[r2SCAN+rVV10] Si3N4 (amorphous, 4.3 NH2 + 4.3 NH per nm²), N atom (in a molecule with no bond to the surface; bonded to 2 C and Si; one of 2 alike) of intact adsorbed SiMe2(NMe2)2, surface concentration Γ = 0.86 nm⁻² (remark: one small patch, and a learned potential made the glass; the surface is metastable, as it has a lower form): bonded N–C distance = 1.45 Å, bonded N–Si distance = 1.72 Å, z coordinate relative to the highest non-hydrogen atom of the slab without adsorbate = 2.0 Å